Computed values

Formula	Symmetry	Case	Theory	Remark	Result	experiment
CoCuAl2	P4/mmm	-	PET-OMat-S (machine-learned potential)	-	elastic stiffness c44 111.3 GPa; Hill-averaged Poisson ratio 0.296; polycrystalline longitudinal sound velocity 6.230 km s⁻¹; transverse acoustic velocity vT in polycrystalline form 3.355 km s⁻¹; θD from the mean sound velocity 481.3 K	-
fcc Cu	-	-	DFT-PBEsol	-	elastic stiffness c44 91.71 GPa	C44 = 75 GPa (cubic, single crystal, 298 K)
Mn2PI	P-6m2, no. 187	-	PET-OMat-S (machine-learned potential)	not the ground state	elastic stiffness c44 4.65 GPa; Hill-averaged Poisson ratio 0.195	-
ScS	Fm-3m	on the lattice of LaS	DFT-r2SCAN	-	elastic stiffness c44 23.18 GPa; Hill-averaged Poisson ratio 0.067	-